Calculated properties

Al$_{4}$RhRu$_{3}$ [P4/mmm] was studied in r2SCAN (remark: doubtful), where its density of states within about 0.4 eV of the Fermi level equals 0.544 states/eV per atom.
A neutral Sn interstitial in Ba2LaPd4Sn3 [P-4m2] (30-atom cell) was studied in PBEsol, where its density of states within about 0.4 eV of the Fermi level equals 0.573 states/eV per atom.